Calculated properties

Sc2TiN3 in I4/mmm by DFT-r2SCAN => Ep,mid/Ep,max of the three principal plasma energies 1, mean imaginary relative permittivity ε″ due to interband transitions in the 800–2500 nm range 0.8, spectrally averaged (700–1350 nm) volume-normalised absorption of a small nanosphere in water 24.3 μm² per μm³, spectrally averaged (400–700 nm) volume-normalised absorption of a small nanosphere in water 9.2 μm² per μm³